PET-OMat-S (machine-learned potential) predicts that the (10-10) surface of Ca2Pd (P-62m) (20.5 Å film) has a surface energy of 0.38 J/m².
r²SCAN predicts that a sulfur substitutional on phosphorus (site 4 of 4) in triclinic Ge4RuP4 (P1, No. 1) (substituted fraction x = 1/16) has a lattice constant a of 5.096 Å, a lattice constant b of 5.786 Å, a lattice constant c of 6.355 Å, a mean distance from the doped site to its 4 nearest neighbours of 2.449 Å and a change in volume per atom of 0.669 %.
r²SCAN gives trigonal CoPtNi2Si5 (P3m1, No. 156) a density of states within about 0.2 eV of the Fermi level of 0.362 states/eV per atom.
PBEsol gives a tetragonal CaCu2GeS4(100) slab (I-42m, No. 121) (8.7 Å slab) a surface energy of 0.73 J/m².
PBEsol predicts that the (110) surface of TiNbMnRu (F-43m) (4.3 Å film) has a density of states within about 0.2 eV of the Fermi level of 1.186 states/eV per atom, a spin polarisation near the Fermi level of -28.25 % and a largest spin moment on one atom of 1.431 μB.
HSE06 gives a neutral silver vacancy defect (10-fold site) in trigonal Ag5Ge2O6 (P-31m, No. 162) (39-atom simulation cell) a density of states within about 0.4 eV of the Fermi level of 0.114 states/eV per atom.
PBEsol predicts that a monoclinic LaTaO4(001) slab (7.6 Å slab) has a mean distance to the nearest neighbour of 1.978 Å, a distance between the film's outermost nuclei of 6.932 Å and a shortest distance between two atoms of 1.839 Å.
MGGAC predicts that a hexagonal NbRuGe(11-20) slab (P-6m2, No. 187) (4.2 Å slab) has a work function of 4.68 eV.